TiPdAuIn (space group F-43m)
functional: HSE
enthalpy of formation: -0.53 eV/atom

La2TaNb3Ir4 (space group C222)
functional: HSE
enthalpy of formation: -0.69 eV/atom